Computed values

| crystal | symmetry | functional | frequency of the lowest Γ-point optical mode (negative values denote imaginary frequencies) [cm⁻¹] | mean high-frequency relative permittivity | mean long-wavelength refractive index | birefringence (ne − no) |
|---|---|---|---|---|---|---|
| HgHfCl6 | R-3 | DFT-PBEsol | 40.21 | 4.629 | 2.151 | 0.078 |